First-principles data

DFT-PBEsol predicts that Ta8Nb2MnMo in I4/mmm has a density of states within about 0.4 eV of the Fermi level of 1.044 states/eV per atom.